trigonal SrGaSiH (P3m1) by r²SCAN => rigidity modulus 46 GPa, Young's modulus (Y) 109 GPa
Ba3VO5 (I4/mcm) by HSE06 => calculated minimum direct band gap 2.50 eV, density ρ 5.75 g/cm³, ΔE vs. competing phases 6 meV/atom
sulvanite-type Cu3NbTe4(100) surface by the study of adsorption in HSE06+D4 (starting from r2SCAN's structures) => H* adsorption energy ΔE_ads (hybrid DFT, HSE06+D4) 0.90 eV
Mg2BN2Br (C2/c) by r2SCAN+rVV10 => K_0 75 GPa
arsenopyrite-type FeAsTe(001) surface, non-spin-polarized by r2SCAN+rVV10 => surface energy σ 1.29 J/m^2
monoclinic Bi25VO40 (C2), neutral Bi vacancy, bismuth-rich environment by r²SCAN => defect formation enthalpy ΔH_f 3.39 eV
orthorhombic Sc3TiN4 (Cmmm), He interstitial defect by r²SCAN => binding energy (BE) of one additional He atom -3.61 eV, relaxation volume Ω_rel of an interstitial helium atom 5.1 Å³, change in total cell magnetisation on addition of one helium atom 0.00 μB
tetragonal Ba4LaO5 (I4), neutral O vacancy, oxygen-rich environment by r2SCAN+rVV10 => defect formation enthalpy ΔH_f 6.81 eV
monoclinic Ca2GaSnN(001) surface (P21/m) by r²SCAN => work function Φ 2.74 eV
monoclinic CuSbTe (C2/m) by rev-vdW-DF2 => density ρ 6.21 g/cm³, ΔE vs. competing phases 120 meV/atom, D(E_F) 0.16 per eV per atom
cubic Laves phase CaIr2(100) surface by r²SCAN => work function Φ 3.84 eV
cubic La3Ag3Bi4(211) surface (I-43d) by r²SCAN (remark: may be polar) => surface energy σ 0.87 J/m^2
orthorhombic VCrC(101) surface (P21212) by r²SCAN => surface energy σ 2.82 J/m^2
trigonal Fe2Ga3(11-20) surface (P-3m1) by RPBE (remark: on (11−20), next to Fe and Ga) => RPBE activation energy for N2* dissociation 2.64 eV, RPBE activation energy for N2 dissociation from the gas phase 2.31 eV, dissociative chemisorption energy of N2 with fragments on neighbouring sites at the RPBE level 1.14 eV, N2 dissociation TS energy (RPBE) 2.314 eV
cubic PtSnSe (P213) by r2SCAN+rVV10 => rigidity modulus 63 GPa, Young's modulus (Y) 161 GPa
hexagonal BaPt5(20-21) surface (P6/mmm) by r²SCAN => work function Φ 4.01 eV